With r²SCAN, we obtain for IrAuZn2 (space group P4/mmm) a quadrupole coupling size (Au) of 410 MHz and a highest NQR line (Au) of 205 MHz.